First-principles data

PBEsol run on In2Li3 in R-3m finished: resistivity times mean free path, ρλ (along c) = 21.20 10⁻¹⁶ Ω m²
r2SCAN run on Cu2Al3 in P-3m1 finished: resistivity times mean free path, ρλ (along c) = 15.40 10⁻¹⁶ Ω m²
r2SCAN run on Al3CuPt in P3m1, at the lattice parameters of NiCuAl3 finished: resistivity times mean free path, ρλ (along c) = 19.01 10⁻¹⁶ Ω m²
r2SCAN run on ZrTiC2 in P4/mmm, 1 + 1 superlattice finished: resistivity times mean free path, ρλ (along c) = 26.08 10⁻¹⁶ Ω m²
r2SCAN run on Ru2LaSi2 in I4/mmm finished: resistivity times mean free path, ρλ (along c) = 10.28 10⁻¹⁶ Ω m²
r2SCAN run on BaRh2P2 in I4/mmm finished: resistivity times mean free path, ρλ (along c) = 17.96 10⁻¹⁶ Ω m²
r2SCAN run on cubic titanium monocarbide, -0.5% [111] uniaxial strain finished: resistivity times mean free path, ρλ (along c) = 22.54 10⁻¹⁶ Ω m², energy relative to the unstrained cell = 0.345 meV/atom, uniaxial stress, positive in tension = -2.217 GPa
PBEsol run on rock-salt zirconium monocarbide in Fm-3m, (001) biaxial strain, ε = +1.5% finished: resistivity times mean free path, ρλ (along c) = 32.64 10⁻¹⁶ Ω m², energy relative to the unstrained cell = 9.410 meV/atom, mean in-plane stress, positive in tension = 7.663 GPa
PBEsol run on Al3Pt2 in P-3m1, at 10 gigapascals finished: resistivity times mean free path, ρλ (along c) = 26.79 10⁻¹⁶ Ω m²
PBEsol run on 3R-calcium disilicide in R-3m finished: resistivity times mean free path, ρλ (along c) = 35.51 10⁻¹⁶ Ω m²
PBEsol run on rutile osmium dioxide, at 15 gigapascals finished: resistivity times mean free path, ρλ (along c) = 15.66 10⁻¹⁶ Ω m²
r2SCAN run on CuTi in P3m1 finished: resistivity times mean free path, ρλ (along c) = 44.66 10⁻¹⁶ Ω m²
r2SCAN run on Ni2Ga3 in P-3m1, +2% biaxial strain in the (0001) plane finished: resistivity times mean free path, ρλ (along c) = 18.93 10⁻¹⁶ Ω m², mean in-plane stress, positive in tension = 5.160 GPa
PBEsol run on B2 cobalt aluminide in Pm-3m, +1% [001] uniaxial strain finished: resistivity times mean free path, ρλ (along c) = 15.10 10⁻¹⁶ Ω m², energy relative to the unstrained cell = 0.876 meV/atom, uniaxial stress, positive in tension = 2.246 GPa
PBEsol run on NbTaVC3 in I4mm, at the lattice parameters of TiTaNbC3 finished: resistivity times mean free path, ρλ (along c) = 21.82 10⁻¹⁶ Ω m²
PBEsol run on Ru2CaP2 in I4/mmm, at the lattice parameters of LaRu2P2 finished: resistivity times mean free path, ρλ (along c) = 15.21 10⁻¹⁶ Ω m²